Crystal & Case & Functional & Remark & Result \\
\hline
interstitial O in a-InGaZnO$_{4}$ cooled at a rate of 3 K ps⁻¹ & at a site where it rests at charge 0 as a peroxide ion, with O bonded to Ga at 1.89 Å, Zn at 2.01 Å, Ga at 2.27 Å, and O bonded to Ga at 1.96 Å, Zn at 2.26 Å & HSE06 (relaxed in HSE06) & a learned potential made the glass; not checked against measurements, and a related check on crystals missed; the RPA puts such levels lower in energy; one site in one model & (2-/0) CTL below the CBM 1.00 eV \\
amorphous SiOCN (hydrogen content 11 at.%, cell composition Si$_{40}$O$_{40}$N$_{18}$C$_{10}$H$_{14}$) & one CO2 molecule, most favorable site in one cell, center to nearest glass atom 3.1 Å before insertion, shortest contact after insertion 2.70 Å for O–H & r2SCAN+rVV10 & not checked against measurements; the glass is a bond-switching model; for the intact gas, which may also react with the glass & dissolution energy (referenced to the free gas, negative if favorable) -0.61 eV; ΔZPE of dissolution 0.02 eV \\